DFT results

When Ru* on Ru(0001) in the presence of 9.8 preadsorbed O* per nm² (simulation cell of 1.02 nm² in the surface plane) is calculated with rev-vdW-DF2 (remark: the layer rearranges into a higher form than its reference, and a lower one may exist), the shortest Ru-Ru bond length at the adsorbate/surface interface is 2.31 Å.
When RuF5/RuSi(110) (CsCl-type, Ru/Si-terminated) is calculated with rev-vdW-DF2 (remark: some starts fell apart, so it may be short-lived), the shortest Ru-Ru bond length at the adsorbate/surface interface is 2.50 Å, the shortest F–Si bond length between adsorbate and surface is 1.70 Å and the maximum Ru–F bond distance in the adsorbate is 2.40 Å.
We ran rev-vdW-DF2 on RuCp2 adsorbed on Al-terminated RuAl(100) precovered with 22.3 Ru per nm² (simulation cell of 1.61 nm² in the surface plane) (remark: it may split as it lands; the search may have missed a lower arrangement of the layer) and found that its shortest Ru-Ru bond length at the adsorbate/surface interface is 2.30 Å, its shortest C–Ru bond length between adsorbate and surface is 2.10 Å, its longest intra-adsorbate C-C bond length is 1.51 Å and its maximum Ru–C bond distance in the adsorbate is 2.37 Å.